A pair made of Mg at the Zr position and an O vacancy defect in baddeleyite (zirconium dioxide) (charge -1, spin 1/2, on the O site with 3 Zr at a mean 2.09 Å, about C1 symmetry, nucleus: Zr with 6 O at 2.04 to 2.26 Å, with the most spin) was studied in PBEsol on HSE06 geometries (remark: not checked against measurements), where its ⁹¹Zr quadrupole coupling constant C_Q equals -49.1 MHz. Within r²SCAN, an O atom (bonded to 2 In and 1 Ga; 3.69 Å from the defect) at interstitial H (charge +1; as a hydroxyl; nearest metals Zn at 2.4 Å, Zn at 2.5 Å, In at 2.6 Å, Ga at 2.6 Å and Ga at 2.8 Å) in amorphous In-Ga-Zn oxide (In:Ga:Zn = 4:1:1) (remark: not checked against measurements; a learned potential made the glass; without the cell's charged background, about 0.2 eV higher per unit of positive charge; with the core hole its sign may differ) is found to have an initial-state oxygen 1s core-electron binding energy minus its mean value in the film without defects of -0.07 eV and an initial-state oxygen 1s core-electron binding energy minus that of the same atom without the defect of 0.10 eV. Within LAK on r2SCAN geometries, a Zn atom (neighbours O at 1.95, 1.96, 2.04 and 2.10 Å; nearest metal Zn at 2.89 Å; 2.23 Å from the defect) at an O vacancy (charge +2; the missing O was bonded to 1 In, 1 Ga and 2 Zn; nearest metals Zn at 2.2 Å, Zn at 2.4 Å, Ga at 2.5 Å, In at 2.6 Å and Ga at 3.5 Å) in InGaZnO₄ with an amorphous structure (remark: such values missed their lab check; a learned potential made the glass) is found to have a ⁶⁷Zn NMR quadrupolar coupling parameter C_Q of 29.7 MHz and a η_Q of 0.77. Within HSE06 ΔSCF on r2SCAN geometries, an O atom (of a hydroxyl; neighbours Zn at 2.04 Å (which has 4 O), Zn at 2.05 Å (4 O), In at 2.14 Å (5 O); H at 0.979 Å; 0.98 Å from the defect) at interstitial H (charge +1; as a hydroxyl; nearest metals In at 2.5 Å, Zn at 2.5 Å, Zn at 2.6 Å, Zn at 2.8 Å and Zn at 2.8 Å) in amorphous In-Zn oxide (In:Zn = 1:5) (remark: a learned potential made the glass; includes a lasting rearrangement of the glass; without the cell's charged background, about 0.2 eV higher per unit of positive charge) is found to have an O 1s core-level shift (CLS) from the mean O binding energy in the pristine film of 1.86 eV. Within harmonic transition-state theory on r2SCAN+rVV10//rev-vdW-DF2, the reaction MeCpH* → (MeCp)* + H* on Ir(100) (MeCpH: 1-methylcyclopentadiene) (remark: the same calculation in rev-vdW-DF2 missed its lab check on barriers) is found to have a log10 of the rate constant of the forward reaction in s⁻¹ at 200 °C of 11.7, a log10 of the rate constant of the forward reaction in s⁻¹ at 300 °C of 12.1, a log10 of the rate constant of the forward reaction in s⁻¹ at 400 °C of 12.3, a log10 of the site-normalized backward rate constant in s⁻¹ at unit coverages, 300 °C of 2.9 and a base-10 logarithm of the reactive sticking coefficient at 300 °C of 0.0. Within optB86b-vdW on r2SCAN geometries, Ag impurity in hafnium monocarbide [Fm3̄m, No. 225] (Δμ_i ≤ 0 and vacancy E_f ≥ 0 as the only bounds on the rich limits, no limits from other compounds) (remark: the same calculation in r2SCAN missed its lab check; this route is in doubt) is found to have a Q (V_Hf mechanism, equilibrium, Hf-rich, from the most stable site) of 14.83 eV and an equilibrium activation energy for diffusion by the Hf vacancy mechanism, relative to its most stable site (C-rich limit) of 10.58 eV. An F atom (bonded to S; one of 2 alike) of intact adsorbed SF4 on clean Rh(111) surface (surface coverage 1.01 nm⁻²) was studied in RPBE ΔSCF on r2SCAN+rVV10 geometries (remark: not checked against measurements), where its ΔE_B(F 1s) + Φ(adsorbate-free surface), relative to gaseous SF₄ F bonded to S at 1.56 Å equals -5.13 eV. Within LAK with a full core hole on r2SCAN geometries, an O atom (neighbours Ga at 1.75 Å (which has 4 O), Ga at 1.78 Å (4 O)) in gallium zinc oxide (amorphous, 5 Ga per 1 Zn) (sample 5, generated by quenching, no defect introduced, smeared by 1 eV, energy axis anchored to the peak position measured for ZnO) (remark: such values missed their lab check; a learned potential made the glass) is found to have an O K-edge onset energy (σ = 0.25 Mb) of 531.36 eV, a centroid energy of the O K-edge absorption spectrum between 528 and 548 eV of 538.45 eV, an O K-edge XANES peak energy (peak 1 of 5) of 534.6 eV, a hν at the 2nd of 5 O K-edge absorption maxima of 536.8 eV, an O K-edge XANES peak position (peak 3 of 5) of 540.4 eV and an oxygen K-edge absorption peak energy (4th of 5 peaks) of 544.3 eV. H interstitial near the Si(001) interface with Si₄O₅N₂ (distance 0.0 Å into a-Si₄O₅N₂ from interface 1, bonding: 1 Si (charge +1), 1 Si (charge -1), E_F = VBM of Si, referenced to H₂ molecules) was studied in r²SCAN (remark: one site in one model; includes a wider rearrangement of the stack; not checked against measurements), where its formation energy of the defect with charge q = +1 equals 0.13 eV. Within r²SCAN, an O atom (bonded to 1 Ga and 2 Zn; 3.16 Å from the defect) at an O vacancy with one H 2.1 Å away (charge -1; as H on metal; the missing O was bonded to 1 Ga and 3 Zn; the metals nearest to the vacant site are Ga at 1.5 Å, Zn at 1.7 Å, Zn at 1.8 Å, Zn at 2.0 Å and Zn at 3.3 Å) in amorphous multicomponent oxide with In, Ga and Zn cations in a mole ratio of 1:1:2 (remark: not checked against measurements; a learned potential made the glass; it may ionize in a larger cell; metals trap two of the electrons, and in HSE06 such forms are almost never as stable as charge +1; without the cell's charged background, about 0.2 eV higher per unit of positive charge; with the core hole its sign may differ) is found to have an initial-state oxygen 1s core-electron binding energy minus its mean value in the film without defects of -0.13 eV and an initial-state oxygen 1s core-electron binding energy minus that of the same atom without the defect of -0.06 eV. cyclo[CH₂CH₂CHCHCH₂CHCHCH]* on Pt(111) was studied in rev-vdW-DF2, where its net Bader charge of the adsorbate equals 0.18 e, its ΔWF on adsorption, 1.29 nm² per adsorbate equals -1.26 eV and its ω_max of the adsorbate (harmonic) equals 2989 cm^-1. Within HSE, oxygen vacancy in amorphous Ga–Zn–O (Ga:Zn = 2:1) (O site adjacent to 3 × Ga, average of 8 such sites) (remark: a learned potential made the glass; not checked against measurements) is found to have a smallest single-jump barrier for the vacancy to move, charge +2 of 0.66 eV.